Simulation summary

According to PBEsol, Lu3Cu4Si4 (Immm) (r2SCAN structure, axes a < b < c) has a specific Sharvin conductance, (111) plane of 0.323 ×10¹⁵ S/m².

According to HSE06, Y5Ge3 (P63/mcm) (r2SCAN structure) has a specific Sharvin conductance, (0001) plane of 0.200 ×10¹⁵ S/m², a specific Sharvin conductance, (10-10) plane of 0.149 ×10¹⁵ S/m², a specific Sharvin conductance, (11-20) plane of 0.149 ×10¹⁵ S/m² and a specific Sharvin conductance, (10-11) plane of 0.188 ×10¹⁵ S/m².

According to LAK, Ru (r²SCAN geometry) has a specific Sharvin conductance, (0001) plane of 1.69 ×10¹⁵ S/m², a specific Sharvin conductance, (10-10) plane of 1.42 ×10¹⁵ S/m², a specific Sharvin conductance, (11-20) plane of 1.48 ×10¹⁵ S/m² and a specific Sharvin conductance, (10-11) plane of 1.63 ×10¹⁵ S/m².

At the LAK level, orthorhombic NiSi (Pmmn) (relaxed using the r2SCAN functional, a the shortest axis and c the longest) shows a specific Sharvin conductance, (111) plane of 0.527 ×10¹⁵ S/m².